Calculated properties

SevenNet-l3i5 (machine-learned potential) gives rhombohedral CdTl4Sb4Se (R3m) a cell volume per atom of 37.3 Å^3/atom.